DFT results

Co4Pt5Zn [P4/mmm, tetragonal] / DFT-PBEsol (remark: without LO-TO splitting) / highest zone-center phonon frequency 265 cm-1
Y4Hf3 [I4/mmm, tetragonal] / DFT-r2SCAN (remark: without LO-TO splitting) / highest zone-center phonon frequency 120 cm-1
CaNi2AlSi [I-4m2, tetragonal] / MACE-MPA-0 (machine-learned potential) (remark: without LO-TO splitting) / highest zone-center phonon frequency 292 cm-1
AgCd [Pm-3m] / PET-OMat-S (machine-learned potential) (remark: without LO-TO splitting) / highest zone-center phonon frequency 122 cm-1
FeCu8 [I4/mmm] / SevenNet-0 (machine-learned potential) (remark: without LO-TO splitting) / highest zone-center phonon frequency 215 cm-1
CdMnSSe [Pmm2, orthorhombic] / DFT-PBEsol (remark: without LO-TO splitting) / highest zone-center phonon frequency 286 cm-1
Ta3Mn8Cd [P3m1, trigonal] / MACE-MPA-0 (machine-learned potential) (remark: without LO-TO splitting) / highest zone-center phonon frequency 262 cm-1
carbon ditelluride (CTe2) [Cmce, orthorhombic], at 3 GPa / rVV10 (remark: without LO-TO splitting) / highest zone-center phonon frequency 994 cm-1